Calculated properties

crystal	symmetry	case	theory	remark	result	expt.
ordered Sc0.5Al0.5N	P3m1, no. 156	(11-20) surface plane, t_film = 8.3 Å	revPBE	-	calculated VBM–CBM gap 2.32 eV	-
barium tungsten oxide (BaWO4)	I41/amd, no. 141	(110) surface plane, t_film = 8.5 Å	r²SCAN	-	EA 2.63 eV	-
B19 WIr	Pmma	(001) surface, 19.4 Å film	PET-MAD-S 1.6 (machine-learned potential)	-	surface energy σ 2.77 J/m^2	-
In2AlP2As	P3m1, no. 156	(11-20) surface plane, t_film = 8.3 Å	PBE	-	EA 3.91 eV	-
nickel silicide (NiSi)	-	film, in (100) orientation,, thickness ≈ 8 Å, Ge substituted for the outermost Si	PBEsol	-	density of states N(E) averaged over approximately EF ± 0.2 eV 0.561 states/eV per atom	-
calcium cadmium bismuth oxide (CaCdBi4O12)	Pm, no. 6	neutral O monovacancy (site 6 of 8), pure-element reservoirs, 36-atom supercell	WC	doubtful: it includes the strain energy of another functional's geometry	defect formation enthalpy ΔHf 0.88 eV	-
orthorhombic NiGe	Pnma	(100) surface, 10.6 Å film	LDA	-	workfunction 4.87 eV	-
hafnium zirconium nitride (HfZr2N3)	P-3m1, no. 164	(10-10) surface plane, t_film = 5.5 Å	MACE-MPA-0 (machine-learned potential)	-	surface energy σ 2.32 J/m^2	-
rock-salt ScN	Fm-3m	(110) surface, 9.6 Å film	PBE	-	mean NN distance 2.120 Å; film thickness (nucleus to nucleus) 7.746 Å; shortest nearest-neighbor distance 2.094 Å	-
yttrium scandium nitride (YSc4N5)	I4/m, no. 87	(110) surface plane, t_film = 15.3 Å	PET-MAD-S 1.6 (machine-learned potential)	-	surface energy σ 2.05 J/m^2	-
L12 Fe3Ge	-	-	PBE	-	magnetization M 1.57 μ_B/atom	saturation moment per atom = 1.65 μB (cubic)
Al3B2P2As3	R3m, no. 160	-	MACE-MPA-0 (machine-learned potential)	-	mean atomic volume 18.8 Å³/atom	-